a parallel MgBr2/SnSe2 bilayer (MgBr2 on top) in AbC CaB stacking (site letters run upward, cations lowercase and anions uppercase, layers constrained to equal in-plane lattice constants) was studied in HSE06-D3(BJ) on r²SCAN+rVV10 geometries (remark: not checked against measurements), where its potential step ΔV (upper minus lower vacuum) equals 42.4 mV. a bilayer of H-MoSeTe (Se-Mo-Te from the bottom) in AbA AcA stacking (atomic planes listed from the bottom, A/B/C for anions and a/b/c for cations) was studied in optB86b-vdW (remark: not checked against measurements), where its potential step ΔV (upper minus lower vacuum) equals 1316.8 mV. Within rev-vdW-DF2, a bilayer of GaSe-type Ga2SSe (S-Ga-Ga-Se from the bottom) on PtSe2 midway between AbC AccA and AbC BaaB stacking (site letters run upward, cations lowercase and anions uppercase, layers constrained to equal in-plane lattice constants) (remark: not checked against measurements) is found to have a potential step ΔV (upper minus lower vacuum) of 359.7 mV. Within HSE06-D3(BJ) on r²SCAN+rVV10 geometries, a heterobilayer of HfSSe over GaSe, AbbA BcA stacked, with the HfSSe layer's S, Hf and Se planes in that order going up (site letters run upward, cations lowercase and anions uppercase, layers constrained to equal in-plane lattice constants) (remark: not checked against measurements) is found to have a potential step ΔV (upper minus lower vacuum) of -49.2 mV. an antiparallel bilayer of CdI2-type ZnBr2 on GaSe in AbbA CbA stacking (site letters run upward, cations lowercase and anions uppercase, layers constrained to equal in-plane lattice constants) was studied in optB86b-vdW (remark: not checked against measurements), where its potential step ΔV (upper minus lower vacuum) equals 84.3 mV, its interlayer C-mode frequency (rigid-layer approximation) equals 13.6 cm^-1 and its ω_LBM (rigid layers) equals 26.0 cm^-1. Within optB86b-vdW, a 0°-aligned MgCl2-on-PtSe2 heterobilayer with AbC-BcA stacking order (site letters run upward, cations lowercase and anions uppercase, layers constrained to equal in-plane lattice constants) (remark: not checked against measurements) is found to have a potential step ΔV (upper minus lower vacuum) of 151.8 mV, an interlayer C-mode frequency (rigid-layer approximation) of 17.2 cm^-1 and an ω_LBM (rigid layers) of 34.8 cm^-1. Within optB86b-vdW, a bilayer of SnSSe (S-Sn-Se from the bottom) on HfSe2 in AbC CaB stacking (sites lettered from the bottom, anions in capitals, strained to a common lattice) (remark: not checked against measurements) is found to have a potential step ΔV (upper minus lower vacuum) of 351.4 mV. Within rev-vdW-DF2, the HfSSe-on-ZrS2 bilayer, AbC CbA stacked, with the HfSSe layer ordered S-Hf-Se upward (site letters run upward, cations lowercase and anions uppercase, layers constrained to equal in-plane lattice constants) (remark: not checked against measurements) is found to have a potential step ΔV (upper minus lower vacuum) of 26.9 mV. Within HSE06-D3(BJ) on r²SCAN+rVV10 geometries, a bilayer of GaSe-type GaInS2 (S-Ga-In-S from the bottom) on GaSe in AbbA CbbC stacking (site letters run upward, cations lowercase and anions uppercase, layers constrained to equal in-plane lattice constants) (remark: not checked against measurements) is found to have a potential step ΔV (upper minus lower vacuum) of -402.6 mV. Within HSE06-D3(BJ) on r²SCAN+rVV10 geometries, a bilayer of GaSe-type Ga2SSe (S-Ga-Ga-Se from the bottom) on GaSe midway between AbbA BaaB and AbbA CbbC stacking (site letters run upward, cations lowercase and anions uppercase, layers constrained to equal in-plane lattice constants) (remark: not checked against measurements) is found to have a potential step ΔV (upper minus lower vacuum) of 215.4 mV. a vertically stacked bilayer of SnSSe over SnSe2 (SnSSe ordered S-Sn-Se from below) at the midway point between AbC AbC and AbC BcA stacking (site letters run upward, cations lowercase and anions uppercase, layers constrained to equal in-plane lattice constants) was studied in HSE06-D3(BJ) on r²SCAN+rVV10 geometries (remark: not checked against measurements), where its potential step ΔV (upper minus lower vacuum) equals 287.7 mV. a bilayer of PtSSe (Se-Pt-S from the bottom) on H-MoTe2 in AbA AbC stacking (sites lettered from the bottom, anions in capitals, strained to a common lattice) was studied in optB86b-vdW (remark: not checked against measurements), where its potential step ΔV (upper minus lower vacuum) equals -793.2 mV. parallel bilayer CdCl2/ZrSe2 with CdCl2 uppermost, stacking halfway between AbC AbC and AbC BcA (sites lettered from the bottom, anions in capitals) (site letters run upward, cations lowercase and anions uppercase, layers constrained to equal in-plane lattice constants) was studied in HSE06-D3(BJ) on r²SCAN+rVV10 geometries (remark: not checked against measurements), where its potential step ΔV (upper minus lower vacuum) equals 46.9 mV. a bilayer of GaSe-type Ga2SSe (Se-Ga-Ga-S from the bottom) on SnS2 in AbC CbbC stacking (sites lettered from the bottom, anions in capitals, strained to a common lattice) was studied in optB86b-vdW (remark: not checked against measurements), where its potential step ΔV (upper minus lower vacuum) equals -218.3 mV. Within rev-vdW-DF2, a bilayer of GaSe-type GaInTe2 (Te-Ga-In-Te from the bottom) in AbbA CbbC stacking (atomic planes listed from the bottom, A/B/C for anions and a/b/c for cations) (remark: not checked against measurements) is found to have a potential step ΔV (upper minus lower vacuum) of -189.8 mV, an interlayer C-mode frequency (rigid-layer approximation) of 13.8 cm^-1 and an ω_LBM (rigid layers) of 19.8 cm^-1. a parallel bilayer of CdI2-type ZnBr2 on SnSe2 midway between AbC AbC and AbC BcA stacking (site letters run upward, cations lowercase and anions uppercase, layers constrained to equal in-plane lattice constants) was studied in optB86b-vdW (remark: not checked against measurements), where its potential step ΔV (upper minus lower vacuum) equals 95.1 mV. a 6-layer stack of BN in Ab Bc Ab Bc Ca Bc stacking (sites lettered from the bottom, anions in capitals) was studied in HSE06-D3(BJ) on r²SCAN+rVV10 geometries (remark: not checked against measurements), where its potential step ΔV (upper minus lower vacuum) equals 119.1 mV and its out-of-plane 2D polarization (positive upward) equals 1.055 pC/m. Within optB86b-vdW, a bilayer of α-In2Se3-type Al2Se3 (fourfold side down) in AbBcA BcCaB stacking (atomic planes listed from the bottom, A/B/C for anions and a/b/c for cations) (remark: not checked against measurements; rough, as the gap is nearly or fully closed) is found to have a potential step ΔV (upper minus lower vacuum) of -3324.8 mV, an interlayer C-mode frequency (rigid-layer approximation) of 14.3 cm^-1 and an ω_LBM (rigid layers) of 25.8 cm^-1. Within HSE06-D3(BJ) on r²SCAN+rVV10 geometries, a parallel bilayer of GaSe-type AlS on PtS2 in AbC CaaC stacking (site letters run upward, cations lowercase and anions uppercase, layers constrained to equal in-plane lattice constants) (remark: not checked against measurements) is found to have a potential step ΔV (upper minus lower vacuum) of 37.1 mV. Within HSE06-D3(BJ) on r²SCAN+rVV10 geometries, a parallel bilayer of GaSe-type AlSe on GaSe in AbbA CaaC stacking (sites lettered from the bottom, anions in capitals, strained to a common lattice) (remark: not checked against measurements) is found to have a potential step ΔV (upper minus lower vacuum) of 30.2 mV. Within rev-vdW-DF2, a bilayer of GaSe-type Ga2SSe (S-Ga-Ga-Se from the bottom) on H-MoTe2 in AbA AbbA stacking (site letters run upward, cations lowercase and anions uppercase, layers constrained to equal in-plane lattice constants) (remark: not checked against measurements) is found to have a potential step ΔV (upper minus lower vacuum) of 254.0 mV. Within HSE06-D3(BJ) on r²SCAN+rVV10 geometries, a bilayer of GaSe-type GaInSe2 (Se-Ga-In-Se from the bottom) in AbbA BaaB stacking (atomic planes listed from the bottom, A/B/C for anions and a/b/c for cations) (remark: not checked against measurements) is found to have a potential step ΔV (upper minus lower vacuum) of -496.9 mV. Within optB86b-vdW, H-MoSTe (Te/Mo/S, bottom to top) atop monolayer MoSe2, AbA BcB stacking (site letters run upward, cations lowercase and anions uppercase, layers constrained to equal in-plane lattice constants) (remark: not checked against measurements) is found to have a potential step ΔV (upper minus lower vacuum) of -1349.8 mV, an interlayer C-mode frequency (rigid-layer approximation) of 15.5 cm^-1 and an ω_LBM (rigid layers) of 28.4 cm^-1. a bilayer of PtSSe (Se-Pt-S from the bottom) on HfS2 in AbC BcA stacking (sites lettered from the bottom, anions in capitals, strained to a common lattice) was studied in HSE06-D3(BJ) on r²SCAN+rVV10 geometries (remark: not checked against measurements), where its potential step ΔV (upper minus lower vacuum) equals -771.9 mV.